DFT results

Formula	Symmetry	Case	Method	Remark	Density of states within about 0.2 eV of the Fermi level [states/eV per atom]
rock salt SbSc(001) surface	Fm-3m, cubic	5.9 Å thick	PW91	doubtful	0.140